{"formula": "YNi4GaAl2", "sg": "R-3m", "case": "(11-20) surface, 4.0 Å film", "xc": "HISS", "work function Φ [eV]": 4.3}
{"formula": "Co2 Ni3 (110) surface", "sg": "I4/mmm, tetragonal", "case": "slab thickness = 5.2 Å", "xc": "DFT-r2SCAN", "work function Φ [eV]": 4.7}
{"formula": "N3 Sc2 Zr1", "case": "(001) thin film, ~10 Å slab cut parallel to {110} of the cubic parent structure, with Y occupying the outermost Sc sites", "xc": "DFT-HSE06", "work function Φ [eV]": 3.0}
{"formula": "Ga1 Rh3 (100) surface", "sg": "Pmmn, orthorhombic", "case": "slab thickness = 6.6 Å", "xc": "DFT-HSE06", "work function Φ [eV]": 4.7}
{"formula": "O6 Sc1 Sr2 Zr1 (010) surface", "sg": "P21/c, monoclinic", "case": "slab thickness = 8.7 Å", "xc": "DFT-PBEsol", "work function Φ [eV]": 6.3}
{"formula": "Co1 Ni2 Ru3 (010) surface", "sg": "Cm, monoclinic", "case": "slab thickness = 5.2 Å", "xc": "BEEF-vdW", "work function Φ [eV]": 4.8}
{"formula": "P1 Te2 Y3 (10-10) surface", "sg": "P-3m1, trigonal", "case": "slab thickness = 3.6 Å", "xc": "SCAN+rVV10", "work function Φ [eV]": 4.1}
{"formula": "Au1 Fe2 Rh1 (100) surface", "sg": "I4/mmm, tetragonal", "case": "slab thickness = 3.8 Å", "xc": "DFT-PBEsol", "work function Φ [eV]": 4.8}
{"formula": "Al1 Co2 Mn1 (110) surface", "sg": "Fm-3m, cubic", "case": "slab thickness = 9.9 Å", "xc": "BEEF-vdW", "work function Φ [eV]": 4.9}
{"formula": "O1 Zn1 Zr3 (110) surface", "sg": "Cmcm, orthorhombic", "case": "slab thickness = 6.5 Å", "xc": "DFT (LDA)", "work function Φ [eV]": 2.9}
{"formula": "Ti3Ir", "sg": "Immm", "case": "(010) surface, 4.4 Å film", "xc": "DFT-r2SCAN", "work function Φ [eV]": 4.3}
{"formula": "ordered IrIn0.2Ga0.8 (110) surface", "sg": "P4/mmm, tetragonal", "case": "slab thickness = 4.2 Å", "xc": "DFT-r2SCAN", "work function Φ [eV]": 4.8}
{"formula": "Ag2 Pd3 Sn1 (001) surface", "sg": "P2/m, monoclinic", "case": "slab thickness = 13.9 Å", "xc": "DFT-HSE06", "work function Φ [eV]": 4.6}
{"formula": "Ag4 Sc1 Ti1 (110) surface", "sg": "P4/mmm, tetragonal", "case": "slab thickness = 9.7 Å", "xc": "HSE12", "work function Φ [eV]": 3.9}
{"formula": "Ga2 Ni3 Sc1 (10-10) surface", "sg": "P63/mmc, hexagonal", "case": "slab thickness = 3.5 Å", "xc": "r²SCAN+rVV10", "work function Φ [eV]": 4.5}
{"formula": "Hf5 Ru4 V1 (101) surface", "sg": "P4/mmm, tetragonal", "case": "slab thickness = 12.6 Å", "xc": "vdW-DF", "remark": "not the ground state; doubtful", "work function Φ [eV]": 3.3}
{"formula": "Al2 Pt1 Si1 Sr1 (100) surface", "sg": "I4mm, tetragonal", "case": "slab thickness = 6.3 Å", "xc": "SCAN+rVV10", "work function Φ [eV]": 4.0}
{"formula": "Ba1 Ir1 O6 Sc1 (11-20) surface", "sg": "P312, trigonal", "case": "slab thickness = 8.0 Å", "xc": "r²SCAN+rVV10", "work function Φ [eV]": 6.1}
{"formula": "AuSn2Bi", "sg": "R3m", "case": "(11-20) surface, 4.3 Å film", "xc": "WC", "work function Φ [eV]": 4.5}
{"formula": "Al1 Pd2 Sc4 (0001) surface", "sg": "R-3m, rhombohedral", "case": "slab thickness = 14.7 Å", "xc": "r²SCAN+rVV10", "work function Φ [eV]": 2.8}
{"formula": "double perovskite La2NiRuO6 (010) surface", "case": "slab thickness = 11.3 Å", "xc": "DFT-PBEsol", "remark": "doubtful", "work function Φ [eV]": 4.4}
{"formula": "Ge4 Pd2 Sr3 (001) surface", "sg": "C2/m, monoclinic", "case": "slab thickness = 17.5 Å", "xc": "HISS", "work function Φ [eV]": 3.4}
{"formula": "Sr2NbO4", "sg": "I4/mmm", "case": "(100) surface, 4.0 Å film", "xc": "DFT-PBEsol", "work function Φ [eV]": 2.3}
{"formula": "InGaSeTe", "case": "Mg substituting for In in a sheet, 1 in 9", "xc": "r²SCAN+rVV10", "remark": "doubtful", "work function Φ [eV]": 5.3}